rhombohedral Ba2Pt [R-3m, no. 166] by PBEsol => electronic DOS in a window of about ±0.2 eV centered on the Fermi energy 0.496 states/eV per atom, mean carrier speed at the Fermi energy 4.317 10⁵ m/s, VRH shear modulus G 7.08 GPa, Hill-averaged Young's modulus 18.35 GPa, C11 36.94 GPa, C12 13.74 GPa